{"compound": "methylated amorphous SiO₂ as a model for SiOCH, with 2.8 Si–CH₃ nm⁻² and 1.4 OH nm⁻²", "system": "full inhibitor layer of acetic acid (bound by AcOH + OH* → C2H3O2* + H2O), 1.45 nm² cell, 0.7 molecules per nm²", "method": "r2SCAN+rVV10", "remark": "another form might fill its gaps; one patch of a glass that a learned potential made; the slab may have a lower form", "mean length of the O-Si bonds to the surface [Å]": 1.66, "mean Bader charge of a molecule's largest adsorbed fragment [e]": -0.84, "change in the cell's dipole moment from the uninhibited surface (positive if its positive end points outward) [e Å]": 0.31}